DFT results

monoclinic NiPd2Te2 [C2] by r2SCAN => volume 20.2 Å³ per atom
trigonal Sc2ThN3 [P-3m1] by r2SCAN => density 7.57 g/cm³, energy above competing phases 147 meV/atom, cohesive energy 6.61 eV/atom, states at Fermi level 0.24 per eV per atom